Crystal; Case; Functional; Remark; Harmonic wavenumber [cm⁻¹]
amorphous SiO2 with a surface OH density of 4.1 nm⁻²; "band of the antisymmetric C-H stretch of CH3 bonded to O (the lower in wavenumber of 2 such; one mode per cell) at the reacting site after the step O-H* + O-Hf(OMe)3* → (O)2Hf(OMe)2* + MeOH (earlier: Hf(OMe)4 monomer binds at O-H and loses OMe as MeOH), in-plane cell area of 1.5 nm²"; rev-vdW-DF2; "such values missed their lab check in r2SCAN+rVV10; one small patch, and a learned potential made the glass; the product may have lower forms"; 2916